Calculations on Al1 As2 Ga6 In1 P6 in P1 with PET-OMat-S (machine-learned potential) yield an enthalpy of mixing ΔH_mix from the Cm end members Ga3AlP3As and Ga3InP3As of 1.428 meV per atom.